Simulation summary

r2SCAN predicts that Nb1 O8 Sc1 Si2 (space group I-4m2) has an electron band mass of 2.10 m₀.

PBEsol gives lead hafnate (space group I4/m) an electron band mass of 0.38 m₀.

revPBE gives a sheet of WMoSe4 (+2.25% uniaxial strain along a shortest lattice vector, other dimensions held) an electron band mass of 0.42 m₀.

PBEsol gives Ca2 O6 Ti1 Zr1 (space group P4/mmm) (P = 4.5 GPa) (remark: doubtful) an electron band mass of 0.63 m₀.

PBEsol gives B3 N1 P2 (space group Imm2) (biaxially strained by +1% in the (100) plane) (remark: doubtful) an electron band mass of 0.39 m₀.

PBEsol gives LaBiAl2O6 (space group P4/nbm) an electron band mass of 0.58 m₀.

PBEsol gives Al1 Ga1 In3 N5 (space group R3m) (remark: doubtful: the gap is so narrow that the bands may be inverted) an electron band mass of 0.05 m₀.

PBE gives Ga1 In1 N5 Sc3 (space group R3m) an electron band mass of 0.54 m₀.

Measurements on SnO2 (P42/mnm) find an electron mass of 0.3 m_e (density-of-states). r2SCAN gives SnO2 (space group P42/nmc) an electron band mass of 0.18 m₀.

PBE+D3(BJ) gives Al1 As3 Ga2 (space group P-4m2) (biaxially strained by +1.5% in the (110) plane) an electron band mass of 0.05 m₀.

LDA predicts that S3 Sb4 Se3 (space group Pm) (+0.5% uniaxial deformation along [010]) has an electron band mass of 0.38 m₀.

PBE predicts that Li2TaSbO6 (space group R3) has an electron band mass of 0.69 m₀.

PBE predicts that Al1 Ga3 P4 (space group Pmm2) (-3% uniaxial deformation along [001]) has an electron band mass of 0.32 m₀.

vdW-DF2 gives aluminum tantalate (space group I-4m2) (remark: doubtful) an electron band mass of 0.58 m₀.

PBEsol predicts that a sheet of CrOF has an electron band mass of 0.64 m₀.

PBE gives Ge1 O8 Zr3 (space group Pmmm) an electron band mass of 0.35 m₀.

PBE gives monoclinic silver orthovanadate (biaxially strained by +1.5% in the (001) plane) an electron band mass of 1.78 m₀.

Experimentally, AgBr (Fm-3m) has an electron mass of 0.29 m_e. PBE predicts that rock-salt AgBr (space group Fm-3m) has an electron band mass of 0.20 m₀.

r2SCAN predicts that potassium sodium niobate (space group R3m) ([0001], [1-100] shear strain component = +2.4%) has an electron band mass of 0.70 m₀.

PBE predicts that Cd1 Hg1 S2 (space group Cm) (remark: doubtful: the gap is so narrow that the bands may be inverted) has an electron band mass of 0.04 m₀.

r2SCAN gives C1 O6 Si2 (space group C2) an electron band mass of 0.52 m₀.

PBEsol predicts that N8 Si3 Zr3 (space group Pm) (remark: doubtful) has an electron band mass of 1.30 m₀.

PBE+D3(BJ) gives S3 Se5 Sn3 Ti1 (space group P3m1) (biaxially strained by -0.5% in the (0001) plane) (remark: doubtful: the gap is so narrow that the bands may be inverted) an electron band mass of 0.77 m₀.

r2SCAN gives Al3 As1 Sb2 (space group P3m1) an electron band mass of 0.12 m₀.